{"compound": "ZrRu2Sn", "space_group": "Fm-3m", "system": "+0.5% biaxial strain in the (001) plane", "method": "rev-vdW-DF2", "density of states within about 0.2 eV of the Fermi energy [states/eV per atom]": 0.120, "strain energy per atom [meV atom⁻¹]": 0.955, "mean in-plane stress (negative in compression) [GPa]": 1.768}
{"compound": "TiGaSi", "space_group": "Cmcm", "system": "at 9 GPa", "method": "PBEsol", "density of states within about 0.2 eV of the Fermi energy [states/eV per atom]": 0.475}
{"compound": "Sc₂SbTe", "space_group": "P6̄m2", "method": "rSCAN", "density of states within about 0.2 eV of the Fermi energy [states/eV per atom]": 0.461, "average Fermi velocity [10⁵ m/s]": 4.494}
{"compound": "AlSc₃Si₂", "space_group": "Immm", "system": "shear strain of +2.25% between the [100] and [010] directions", "method": "r2SCAN+rVV10", "density of states within about 0.2 eV of the Fermi energy [states/eV per atom]": 0.542, "strain energy per atom [meV atom⁻¹]": 3.172, "shear stress τ [GPa]": 2.422}
{"compound": "AlZn₃Ca₂", "space_group": "Cm", "method": "PBEsol", "density of states within about 0.2 eV of the Fermi energy [states/eV per atom]": 0.468, "modulus of rigidity (Hill average) [GPa]": 32.12, "Hill-averaged Young's modulus [GPa]": 80.01, "intraband plasma frequency ωp (isotropic average) [eV]": 4.200, "direction-averaged ρλ [10⁻¹⁶ Ω m²]": 17.54, "Poisson's ratio (Hill)": 0.246}
{"compound": "Pt7Ni", "space_group": "Fm-3m", "system": "+2% biaxial strain in the (001) plane, other dimensions held", "method": "LDA", "density of states within about 0.2 eV of the Fermi energy [states/eV per atom]": 1.854, "near-EF spin polarization [%]": -24.56, "highest spin moment of any atom [μB]": 0.869}
{"compound": "Ge₃STe₅", "space_group": "P3m1", "method": "rVV10", "remark": "doubtful", "density of states within about 0.2 eV of the Fermi energy [states/eV per atom]": 0.476}
{"compound": "Al₂Hf₃B₄", "space_group": "R32", "method": "r2SCAN", "density of states within about 0.2 eV of the Fermi energy [states/eV per atom]": 0.127}
{"compound": "Fe₇Pd₂", "space_group": "P3̄1m", "method": "r2SCAN+SOC", "density of states within about 0.2 eV of the Fermi energy [states/eV per atom]": 0.560, "highest spin moment of any atom [μB]": 3.009, "maximum on-site orbital magnetic moment (absolute value) [μB]": 0.053}
{"compound": "SnNb₄C₂P", "space_group": "P6̄m2", "method": "TM", "density of states within about 0.2 eV of the Fermi energy [states/eV per atom]": 0.416}
{"compound": "LaPb₂S₃", "space_group": "P3̄m1", "method": "MS-PBEl", "density of states within about 0.2 eV of the Fermi energy [states/eV per atom]": 0.530}
{"compound": "AlTaNb", "space_group": "Imma", "method": "PBEsol", "density of states within about 0.2 eV of the Fermi energy [states/eV per atom]": 0.736, "modulus of rigidity (Hill average) [GPa]": 90.66, "Hill-averaged Young's modulus [GPa]": 231.2, "Poisson's ratio (Hill)": 0.275, "longitudinal sound speed in the polycrystalline material [km s⁻¹]": 5.503, "speed of sound (shear waves, polycrystal) [km s⁻¹]": 3.066}